[HSE06-D3(BJ)//r²SCAN+rVV10 with a ωB97M-V cluster correction] Si(001)-(2×1):H surface, apart from the reacting sites, reaction SiCl2(g) → SiCl2* (addition to dangling bonds; the Si atom bridges the two sites) at the two atoms of one dimer (bare Si and bare Si), 2.36 nm² surface cell (remark: r2SCAN+rVV10 missed its lab check on barriers; a lower path may exist): activation barrier (from the adsorbed state) = 1.08 eV, transition-state energy (relative to the separated reactants) = -1.01 eV, reverse barrier = 1.49 eV
[HSE06-D3(BJ)//r²SCAN+rVV10 with a ωB97M-V cluster correction] amorphous SiO2 functionalized with Si-CH3 at 4.1 groups per nm², etch step (*O)3Si(CH3) + HF(g) → (*O)2SiF(CH3) + *OH (HF breaking the Si-O back bond), surface Si with pre-reaction bonds to O of 1.61, 1.64 and 1.66 Å and to C of 1.84 Å, of which the 1.66 Å one breaks, lateral cell area 1.45 nm² (remark: r2SCAN+rVV10 missed its lab check on barriers; may include the release of crowding strain; one patch of a glass that a learned potential made; one site of one small amorphous model): activation barrier (from the adsorbed state) = 1.29 eV, transition-state energy (relative to the separated reactants) = 0.91 eV, reverse barrier = 2.48 eV